Formula & Symmetry & System & Method & Result \\
\hline
BaAl4S7 & Pmn21 & electrons & HSE06 + SOC & Seebeck coefficient at 600 K and a carrier concentration of 1e+18 cm⁻³ -550 uV/K; Seebeck coefficient at 600 K and a carrier concentration of 1e+19 cm⁻³ -354 uV/K; Seebeck coefficient at 600 K and a carrier concentration of 1e+20 cm⁻³ -183 uV/K; Seebeck coefficient at 600 K and a carrier concentration of 1e+21 cm⁻³ -81 uV/K \\
KAu(IO₃)₄ & No. 1 & at 300 K & r2SCAN & lattice thermal conductivity 0.78 W/m·K; lattice thermal conductivity κ_pure of isotopically pure material 0.79 W/m·K; κ_lat (grain size 100 nm) 0.70 W/m·K; phononic thermal diffusivity 0.40 mm²/s; ρc_v 1.95 MJ/(m³ K); heat-capacity-weighted anharmonic linewidth-to-frequency ratio in percent 4.3 \\